- CH3CHOH adsorbed on Ru(0001) precovered with 1.3 cod per nm², 1.59 nm² cell, cod: 1,5-cyclooctadiene: rev-vdW-DF2 (remark: this method missed its lab check on clean surfaces; the clean surface's cell may differ in width) ΔE_ads relative to the clean surface (positive = weaker adsorption) 0.21 eV
- H2O adsorbed on Mo(110) with a precoverage of 2.9 (CH3)3CN nm⁻², periodic surface cell of 1.75 square nanometres: r2SCAN+rVV10//rev-vdW-DF2 (remark: the same calculation in rev-vdW-DF2 missed its lab check on clean surfaces; the clean surface's cell may differ in width) ΔE_ads relative to the clean surface (positive = weaker adsorption) 0.22 eV
- CH2OH adsorbed on Rh(211) precovered with 1.7 (EtCp) per nm², 1.78 nm² cell: r2SCAN+rVV10//rev-vdW-DF2 (remark: the same calculation in rev-vdW-DF2 missed its lab check on clean surfaces; the slab's lower magnetic state isn't used; the clean surface's cell may differ in width) ΔE_ads relative to the clean surface (positive = weaker adsorption) 0.09 eV